With DFT (PBEsol), we obtain for Na substituting for Hf in HfNb2CN2 (P-3m1) (1 in 4) an energy of substitution of 1.81 eV.
With r2SCAN meta-GGA, we obtain for germanium at the silicon position (5-fold site) in CaIn2Si2 (P2, monoclinic) (on 1 of 12 sublattice sites) (remark: doubtful: it includes the strain energy of another functional's geometry) an energy of substitution of -0.45 eV.
With PET-OMat-S+D3(BJ) (machine-learned potential), we obtain for B substituting for Si in stishovite (SiO2) (P42/mnm) (1 in 8) an energy of substitution of 5.19 eV.
With RPBE, we obtain for iron at the manganese position in K6MnO4 (P63mc, hexagonal) (on 1 of 4 sublattice sites) (remark: doubtful: it includes the strain energy of another functional's geometry) an energy of substitution of 0.45 eV.
Calculations on cadmium at the lithium position (site 1 of 2) in Li2TaNbO6 (R3, rhombohedral) (on 1 of 8 sublattice sites) with PET-OMat-S (machine-learned potential) yield an energy of substitution of 2.93 eV.
Calculations on tungsten at the titanium position in D019 Ti3Ga (on 1 of 18 sublattice sites) with DFT (PBE) (remark: doubtful: it includes the strain energy of another functional's geometry) yield an energy of substitution of 0.47 eV.
Calculations on carbon at the nitrogen position in titanium nitride (P63/mmc, hexagonal) (on 1 of 18 sublattice sites) with SevenNet-0 (machine-learned potential) yield an energy of substitution of 1.70 eV.
With PBE+D3(BJ), we obtain for As substituting for S in 2H-WS2 (P63/mmc) (under +3% of biaxial strain in the (0001) plane, 1 in 16) an energy of substitution of 1.97 eV.
Calculations on In substituting for Pd in LiPd2Cu (Fm-3m) (1 in 16) with MACE-MPA-0 (machine-learned potential) yield an energy of substitution of -0.48 eV.
With DFT (PBEsol), we obtain for Se substituting for Sb in Ga3As2Sb (P3m1) (1 in 4) an energy of substitution of -0.47 eV.
With SCAN, we obtain for tellurium at the antimony position in GaAlSbAs (R3m, rhombohedral) (on 1 of 7 sublattice sites) (remark: doubtful: it includes the strain energy of another functional's geometry) an energy of substitution of 0.50 eV.
Calculations on mercury at the aluminum position (site 1 of 2) in In5Al2P7 (Cm, monoclinic) (on 1 of 6 sublattice sites) with r2SCAN+D4 (remark: doubtful: it includes the strain energy of another functional's geometry) yield an energy of substitution of 2.29 eV.
With r2SCAN meta-GGA, we obtain for tin at the antimony position (site 2 of 4) in Ga3Al3As2Sb4 (P1, triclinic) (on 1 of 8 sublattice sites) an energy of substitution of 1.02 eV.
With DFT-LDA, we obtain for antimony at the selenium position (site 2 of 6) in MgCd4ZnSe6 (Pm, monoclinic) (on 1 of 12 sublattice sites) an energy of substitution of 2.09 eV.
Calculations on titanium at the scandium position in Sc4Ir7Si6 (Im-3m, cubic) (on 1 of 8 sublattice sites) with LAK (remark: doubtful: it includes the strain energy of another functional's geometry) yield an energy of substitution of 0.78 eV.
Calculations on gallium at the germanium position (site 2 of 2) in SnGeC2 (P3m1, trigonal) (on 1 of 8 sublattice sites) with DFT (PBE) yield an energy of substitution of 0.68 eV.
Calculations on germanium at the silicon position (10-fold site) in CoCuSi4 (R-3m, rhombohedral) (+4.5% equibiaxial strain in (0001) ∥ cubic {111}, replacing 1 in every 16) with SCAN (remark: doubtful: it includes the strain energy of another functional's geometry) yield an energy of substitution of 0.21 eV.
Calculations on boron at the silicon position (site 2 of 2) in 4H-silicon carbide (P63mc, hexagonal) (on 1 of 16 sublattice sites) with DFT (PBE) (remark: doubtful: it includes the strain energy of another functional's geometry) yield an energy of substitution of 2.36 eV.
With DFT (PBE), we obtain for V substituting for Hf in HfGeO4 (C2/c) (1 in 4) (remark: doubtful) an energy of substitution of 5.37 eV.
With SevenNet-l3i5 (machine-learned potential), we obtain for Zn substituting for Ga in A15 Nb3Ga (Pm-3n) (1 in 8) an energy of substitution of 0.58 eV.
With MACE-MPA-0 (machine-learned potential), we obtain for tantalum at the scandium position in B2 ScRu (Pm-3m, cubic) (on 1 of 16 sublattice sites) an energy of substitution of -1.02 eV.
With BLYP, we obtain for V substituting for W in WSBr (F-43m) (1 in 8) (remark: doubtful: it includes the strain energy of another functional's geometry) an energy of substitution of -1.18 eV.
Calculations on K substituting for Ba in Ba2CaIrO6 (Fm-3m) (1 in 6) with vdW-DF2 (remark: doubtful: it includes the strain energy of another functional's geometry) yield an energy of substitution of 3.38 eV.
Calculations on magnesium at the silicon position (site 3 of 4) in SiGe (P1, triclinic) (on 1 of 16 sublattice sites) with vdW-DF-C09 (remark: doubtful: it includes the strain energy of another functional's geometry) yield an energy of substitution of 1.45 eV.
Calculations on Si substituting for Sb in In4P2AsSb (P-42m) (1 in 4) with r2SCAN meta-GGA (remark: doubtful) yield an energy of substitution of 1.18 eV.
With MACE-MPA-0 (machine-learned potential), we obtain for silicon at the carbon position in HfZr2CN2 (P-3m1, trigonal) (on 1 of 4 sublattice sites) an energy of substitution of 3.37 eV.
Calculations on rubidium at the barium position in Ba2LaCu3O6 (P4/mmm, tetragonal) (on 1 of 4 sublattice sites) with PET-OMat-S (machine-learned potential) yield an energy of substitution of 3.32 eV.
With DFT-LDA, we obtain for phosphorus at the arsenic position in CaNi2As2 (I4/mmm, tetragonal) (on 1 of 10 sublattice sites) (remark: doubtful: it includes the strain energy of another functional's geometry) an energy of substitution of -0.64 eV.
With SevenNet-l3i5 (machine-learned potential), we obtain for aluminum at the silicon position (site 1 of 4) in TiTaSi4 (C2, monoclinic) (on 1 of 20 sublattice sites) an energy of substitution of 0.03 eV.
Calculations on aluminum at the silicon position (site 3 of 5) in Si5C2Ge3 (Cm, monoclinic) (on 1 of 15 sublattice sites) with r2SCAN meta-GGA (remark: doubtful: it includes the strain energy of another functional's geometry) yield an energy of substitution of 0.27 eV.
With DFT (PBEsol), we obtain for germanium at the aluminum position in Ti4AlC2Sb (P-6m2, hexagonal) (on 1 of 4 sublattice sites) an energy of substitution of -0.62 eV.
Calculations on La substituting for Zr (4-fold site) in HfZr2TiO8 (I-4) (1 in 8) with WC (remark: doubtful: it includes the strain energy of another functional's geometry) yield an energy of substitution of 2.91 eV.